First-principles data

- HfTi$_{2}$BaO$_{6}$ in #31, Y substitutional on Ba, sublattice concentration 1/4: r2SCAN a 7.877 Å, unit cell dimension b 5.631 Å, lattice parameter c 5.424 Å, mean dopant–neighbour distance over the 8 closest atoms 2.471 Å, relative change in volume per atom -2.027 %
- MoOCl$_{4}$ in #79: r2SCAN+rVV10 cell volume per atom 23 A^3/atom
- SrPdTe in P63/mmc, neutral Pd-on-Te antisite, 24-atom cell: HSE06 computed largest gap near E$_{F}$ 0.320 eV, computed HOMO-LUMO energy gap ΔE$_{HL}$ 0.320 eV
- MoNi2Al in P4/mmm: PBEsol enthalpy of formation -0.3 eV/atom